Simulation summary

| Compound | System | Method | Result |
|---|---|---|---|
| cubic diamond (C) | tungsten on a lattice site | DD-RSH-CAM | d_min(W–C), q = -1 1.85 angstrom; off-center displacement of W (charge state -1) 0.01 angstrom |
| 4H-SiC | substitutional tungsten impurity at the carbon site, at the 2b Wyckoff position with 4 Si nearest neighbours, average distance 1.88 Å | DFT (r2SCAN) | d_min(W–C), q = +3 2.17 angstrom; off-center displacement of W (charge state +3) 1.59 angstrom; d_min(W–C), q = +2 2.22 angstrom; off-center displacement of W (charge state +2) 1.53 angstrom; d_min(W–Si), q = +1 2.23 angstrom; off-center displacement of W (charge state +1) 1.12 angstrom |